Crystal & Space group & Method & Result \\
\hline
Ra2TiO3(TeO3) & R3m, #160 & r2SCAN & calculated density 7.53 g/cm³; energy relative to competing phases 77 meV per atom; cohesive energy E_c 5.28 eV/atom \\
HfIr & P31m & r2SCAN & calculated density 17.47 g/cm³; energy relative to competing phases 111 meV per atom; cohesive energy E_c 7.69 eV/atom; DOS at the Fermi level 0.73 per eV per atom \\
strontium chromium oxide SrCr2O3 & Cmmm, #65 & r2SCAN+rVV10 & calculated density 4.98 g/cm³; energy relative to competing phases 115 meV per atom; cohesive energy E_c 5.34 eV/atom \\
lithium chromium fluoride LiCrF5 & P2_1/c, #14 & r2SCAN+U & calculated density 3.38 g/cm³ \\
Cr3Si11O16Se9 & P-3m1, #164 & r2SCAN+rVV10 & calculated density 3.47 g/cm³; energy relative to competing phases 35 meV per atom; cohesive energy E_c 5.54 eV/atom \\
MgTiAu2 intermetallic & Fm-3m, #225 & r2SCAN & calculated density 11.30 g/cm³; energy relative to competing phases 42 meV per atom; cohesive energy E_c 3.81 eV/atom; DOS at the Fermi level 0.62 per eV per atom \\
Cs2MgI2Cl4 & P4/mmm, #123 & r2SCAN & calculated density 3.21 g/cm³; energy relative to competing phases 21 meV per atom; cohesive energy E_c 2.95 eV/atom \\
V2SiB2 & P6_3/mmc, #194 & r2SCAN & calculated density 4.87 g/cm³; energy relative to competing phases 209 meV per atom; cohesive energy E_c 5.82 eV/atom; DOS at the Fermi level 0.45 per eV per atom \\